Simulation summary

monoclinic NaVF₄ [P2₁/c, monoclinic], oxygen substituting for fluorine (O_F) (site 3 of 4), on 1 of 32 sublattice sites / B3LYP (remark: doubtful) / calculated largest energy gap near the Fermi level 2.424 eV
S [P32], Co substituting for S (site 2 of 2), 1 in 27 / r2SCAN+D3(BJ) / calculated largest energy gap near the Fermi level 0.719 eV / calculated HOMO-LUMO gap 0.719 eV; vs observed: undoped S (Fddd): band gap 2.6 eV (300 K)
hexagonal ordered In₀.₅Ga₀.₅Se [P6̄m2, hexagonal], sulfur substituting for selenium (S_Se) (site 2 of 4), on 1 of 24 sublattice sites / DD-r2SCANH / calculated largest energy gap near the Fermi level 1.614 eV / calculated HOMO-LUMO gap 1.614 eV
CsP2H3O6 [P-1] / DD-r2SCANH / calculated largest energy gap near the Fermi level 9.546 eV / calculated HOMO-LUMO gap 9.546 eV
6H-zinc sulphide / HSE12s / calculated largest energy gap near the Fermi level 3.474 eV / calculated HOMO-LUMO gap 3.474 eV; vs observed: band gap 3.84 eV (6H)
β-Y2Si2O7 [C2/m], Ge substituting for O (site 1 of 3), 1 in 21 / r²SCAN / calculated largest energy gap near the Fermi level 2.711 eV / calculated HOMO-LUMO gap 1.603 eV
chalcopyrite copper gallium diselenide, chromium substituting for copper (Cr_Cu), on 1 of 8 sublattice sites / HISS (remark: doubtful) / calculated largest energy gap near the Fermi level 1.265 eV; vs observed: undoped CuGaSe2 (chalcopyrite, I-42d): band gap 1.68 eV (300 K)
monoclinic Ta₂GeO₆ [Cc, monoclinic], indium substituting for germanium (In_Ge), on 1 of 4 sublattice sites / r²SCAN / calculated largest energy gap near the Fermi level 0.914 eV / calculated HOMO-LUMO gap 0.914 eV
monoclinic Mg₂Sn₂GeO₈ [C2/m, monoclinic] / LC-ωPBE / calculated largest energy gap near the Fermi level 9.758 eV / calculated HOMO-LUMO gap 9.758 eV
orthorhombic Zn₄S₂SeTe [Pmm2, orthorhombic], neutral sulfur vacancy (V_S), periodic cell with 32 atoms / r²SCAN / calculated largest energy gap near the Fermi level 1.528 eV / calculated HOMO-LUMO gap 1.528 eV
MgGeAs2 [I-42d], Ru substituting for Ge, 1 in 8 / HSE / calculated largest energy gap near the Fermi level 1.115 eV / calculated HOMO-LUMO gap 1.115 eV
monoclinic In₃Ga₂AlAs₆ [P2, monoclinic], cadmium substituting for indium (Cd_In) (site 2 of 2), on 1 of 6 sublattice sites / HSE / calculated largest energy gap near the Fermi level 0.746 eV / calculated HOMO-LUMO gap 0.000 eV